| Crystal | Space group | System | Functional | Result |
|---|---|---|---|---|
| MoCrSi₂ | P2₁ | (100) biaxial strain, ε = -1.6% | CHGNet 0.3.0 (machine-learned potential) | energy relative to the unstrained cell 2.465 meV/atom; mean in-plane stress, positive in tension -1.918 GPa |
| HgZnO₂ | Cmmm | under uniaxial strain of +3.6% in the [100] direction | MACE-MPA-0 (machine-learned potential) | energy relative to the unstrained cell 4.100 meV/atom; uniaxial stress, positive in tension 2.310 GPa |
| Ga₅AlN₆ | Cm | (001) biaxial strain, ε = +1.2% | GFN1-xTB (tight binding) | energy relative to the unstrained cell 2.418 meV/atom; mean in-plane stress, positive in tension 2.465 GPa |
| tantalum pentoxide (Ta₂O₅) | Pmm2 | under uniaxial strain of -1.5% in the [010] direction | PET-MAD-S 1.6 (machine-learned potential) | energy relative to the unstrained cell 2.135 meV/atom; uniaxial stress, positive in tension -3.809 GPa |
| GeSi₄C₄Sn | P3m1 | (101̄0) biaxial strain, ε = +2% | MACE-MPA-0 (machine-learned potential) | energy relative to the unstrained cell 7.079 meV/atom; mean in-plane stress, positive in tension 4.114 GPa |
| ScPb₂TaO₆ | Pmm2 | (001) biaxial strain, ε = -1% | DFT (PBEsol) | energy relative to the unstrained cell 2.765 meV/atom; mean in-plane stress, positive in tension -3.049 GPa |
| gray antimony (Sb) | - | under uniaxial strain of -0.75% in the [11̄00] direction | SevenNet-l3i5 (machine-learned potential) | energy relative to the unstrained cell 0.218 meV/atom; uniaxial stress, positive in tension -0.287 GPa |
| SnSi3O8 | Pmm2 | +2% uniaxial strain along [001] | rigid-ion Morse (force field) | energy relative to the unstrained cell 2.121 meV/atom; uniaxial stress, positive in tension 2.792 GPa |